First-principles data

| Crystal | Case | Functional | Remark | Result |
|---|---|---|---|---|
| adsorbate-free Ni(111) surface | ordered monolayer of the phosphonic acid C2H7O3P (R-PO(OH)2 → RPO3H* + ½ H2, R = ethyl), 3.21 × 10¹⁴ molecules/cm², 1 per cell | r²SCAN+rVV10 on rev-vdW-DF2 geometries | this kind of calculation missed its lab check; such changes were mostly too negative | ΔΦ -1.34 eV |
| adsorbate-free Ti(0001) surface | ordered monolayer of the amine C12H27N (R-NH2 → RNH2*, R = dodecyl), 4.49 × 10¹⁴ molecules/cm², 1 per cell | optB88-vdW on rev-vdW-DF2 geometries | this kind of calculation missed its lab check; r2SCAN+rVV10's magnetism here may be an artefact; such changes were mostly too negative; noisy by about 0.05 eV; without spin, though the layer may be magnetic | ΔΦ -2.67 eV |
| rutile TiO₂, clean (110) surface | ordered monolayer of the carboxylic acid C9H18O2 (R-COOH → RCOO* + H*, R = octyl, H* on a surface anion), 2.61 × 10¹⁴ molecules/cm², 1 per cell | rev-vdW-DF2 | this kind of calculation missed its lab check; sensitive to the slab's thickness; such changes were mostly too negative | WF shift vs. uncoated substrate (flat-band vacuum-level step) -1.42 eV |
| bare (101̄0)-oriented GaN surface | ordered monolayer of the thiol C12H10S (R-SH → RS* + H*, R = biphenyl-4-yl, H* on a surface anion), 2.43 × 10¹⁴ molecules/cm², 2 per cell | optB88-vdW on rev-vdW-DF2 geometries | this kind of calculation missed its lab check; such changes were mostly too negative | WF shift vs. uncoated substrate (flat-band vacuum-level step) -0.76 eV |
| bare Pd(111) | ordered monolayer of the amine C12H27N (R-NH2 → RNH2*, R = dodecyl), 4.36 molecules per nm², 2 per cell | r²SCAN+rVV10 on rev-vdW-DF2 geometries | this kind of calculation missed its lab check; r2SCAN+rVV10's magnetism here may be an artefact; such changes were mostly too negative | ΔΦ -2.98 eV |
| bare (110)-oriented RuAl surface | ordered monolayer of the amine C12H27N (R-NH2 → RNH2*, R = dodecyl), 5.32 × 10¹⁴ molecules/cm², 2 per cell | r²SCAN+rVV10 on rev-vdW-DF2 geometries | this kind of calculation missed its lab check; r2SCAN+rVV10's magnetism here may be an artefact; such changes were mostly too negative; its size may be too small, as electrons may leak into the layer | ΔΦ -3.27 eV |
| bare Rh(111) | ordered monolayer of the phosphonic acid C8H19O3P (R-PO(OH)2 → RPO3* + H2, R = octyl), 4.02 molecules per nm², 1 per cell | BEEF-vdW on rev-vdW-DF2 geometries | this kind of calculation missed its lab check; such changes were mostly too negative | ΔΦ -0.80 eV |
| bare CoSi2(111), ending in a Si-Co-Si trilayer | ordered monolayer of the thiol C10H5F17S (R-SH → RS* + ½ H2, R = 1H,1H,2H,2H-perfluorodecyl), 3.28 × 10¹⁴ molecules/cm², 2 per cell | optB88-vdW on rev-vdW-DF2 geometries | this kind of calculation missed its lab check; such changes were mostly too negative; noisy by about 0.05 eV | ΔΦ -0.05 eV |
| bare (110)-oriented NiAl surface | ordered monolayer of the alcohol C18H38O (R-OH → RO* + ½ H2, R = octadecyl), 4.33 × 10¹⁴ molecules/cm², 1 per cell | optB88-vdW on rev-vdW-DF2 geometries | this kind of calculation missed its lab check; such changes were mostly too negative; noisy by about 0.05 eV | ΔΦ -1.90 eV |
| bare tetragonal SrTiO3(001), SrO-ended | ordered monolayer of the alcohol C18H38O (R-OH → RO* + H*, R = octadecyl, H* on a surface anion), 3.3 × 10¹⁴ molecules/cm², 1 per cell | r²SCAN+rVV10 on rev-vdW-DF2 geometries | this kind of calculation missed its lab check; such changes were mostly too negative | WF shift vs. uncoated substrate (flat-band vacuum-level step) 1.34 eV |
| H-terminated Si(110) (one H per surface Si atom) | ordered monolayer of the alkene C8H8 (Si-H* + R-CH=CH2 → Si-CH2CH2R*, R = phenyl), 4.79 × 10¹⁴ molecules/cm², 2 per cell | optB88-vdW on rev-vdW-DF2 geometries | this kind of calculation missed its lab check; such changes were mostly too negative | WF shift vs. uncoated substrate (flat-band vacuum-level step) -0.57 eV |
| bare Ag(111) | ordered monolayer of the sulfonic acid C10H5F17O3S (R-SO3H → RSO3* + ½ H2, R = 1H,1H,2H,2H-perfluorodecyl), 2.78 molecules per nm², 1 per cell | optB88-vdW on rev-vdW-DF2 geometries | this kind of calculation missed its lab check; such changes were mostly too negative; noisy by about 0.05 eV | ΔΦ 0.95 eV |